DFT results

RPBE on rescaled PBEsol geometries gives a kink in the A step (close-packed, with a square microfacet) on the (111) surface of Cu [Fm-3m] (unreconstructed, from the vicinal (659) surface with kinks 8.8 Å apart and terraces 8.3 Å wide) (remark: the same calculation in r2SCAN+rVV10 missed its lab check) a kink formation energy of 117 meV, a mean distance between thermal kinks (estimated at 25 °C for independent kinks) of 12 nm, a mean distance between thermal kinks (estimated at 200 °C for independent kinks) of 2.5 nm and a mean distance between thermal kinks (estimated at 400 °C for independent kinks) of 1.2 nm.